Calculated properties

According to r²SCAN, Ca3CoIrO6 (space group C2/c, No. 15) has a magnetization M of 0.36 μ_B/atom.
According to GGA-PBE, MnPtTe2 (space group Imm2, No. 44) (+3.6% biaxial strain parallel to (001), zero out-of-plane strain) has a magnetization M of 0.96 μ_B/atom.